Calculated properties

According to r2SCAN meta-GGA, VNbO4 (I-4m2) has a density of states N(E) averaged over approximately EF ± 0.4 eV of 0.335 states/eV per atom, an electron spin polarization in an energy window around EF of 85.62 % and a maximum site-projected spin moment of 1.762 μ_B.
According to DFT (PBE), VTiSi2 (Pmmm) has a density of states N(E) averaged over approximately EF ± 0.4 eV of 0.707 states/eV per atom.
According to DFT (PBE), a molybdenum substitutional in Ta (Im-3m) (6.25% Mo) has a density of states N(E) averaged over approximately EF ± 0.4 eV of 1.253 states/eV per atom.
According to r2SCAN+SOC, In4PAs2Sb (Cmmm) has a density of states N(E) averaged over approximately EF ± 0.4 eV of 0.450 states/eV per atom.
At the DFT (PBE) level, a hafnium-for-zirconium substitution in CoZrP2 (P4/nmm) (12.5% Hf) shows a density of states N(E) averaged over approximately EF ± 0.4 eV of 0.619 states/eV per atom.
At the DFT (PBE) level, a neutral palladium vacancy (site 2 of 3) in α-MgPd3 (I4/mmm) (32-atom cell) (remark: doubtful) shows a density of states N(E) averaged over approximately EF ± 0.4 eV of 0.707 states/eV per atom.
At the vdW-DF-C09 level, a hafnium-for-tantalum substitution (8-fold site) in Ta2Se (P4/nmm) (1 in 16) shows a density of states N(E) averaged over approximately EF ± 0.4 eV of 0.480 states/eV per atom.
At the SCAN level, SnGe5Si2 (P3m1) shows a density of states N(E) averaged over approximately EF ± 0.4 eV of 0.075 states/eV per atom.
At the DFT (PBEsol) level, LiFeAs (P4/nmm) shows a density of states N(E) averaged over approximately EF ± 0.4 eV of 0.669 states/eV per atom, an electron spin polarization in an energy window around EF of -25.27 % and a maximum site-projected spin moment of 0.312 μ_B.
According to r2SCAN meta-GGA, a neutral interstitial hydrogen atom in WN (P3m1) (36-atom cell) has a density of states N(E) averaged over approximately EF ± 0.4 eV of 0.584 states/eV per atom.
According to r2SCAN+D3(BJ), HfNbTe4 (P2/m) has a density of states N(E) averaged over approximately EF ± 0.4 eV of 0.514 states/eV per atom.
According to r2SCAN meta-GGA, a phosphorus-for-carbon substitution in Nb4WCN4 (P3m1) (1 in 4) has a density of states N(E) averaged over approximately EF ± 0.4 eV of 0.186 states/eV per atom.